Computed values

The etch step *GaF + *NH + HF(g) + HF(g) → *GaF-F + *NH-H + HF(g) (HF splitting its H-F bond over GaF and NH, with a second HF as the proton's relay) on GaN(10-10) surface passivated with one fluorine atom on every top-layer gallium and one hydrogen atom on every top-layer nitrogen (0.99 nm² cell) was studied in r2SCAN+rVV10, where its length of the new Ga-F bond in the product equals 1.83 Å and its length of the new N-H bond in the product equals 1.04 Å.